Computed values

When MnV2O5 (C2/c) is calculated with r2SCAN+U, the ρ is 3.97 g/cm^3.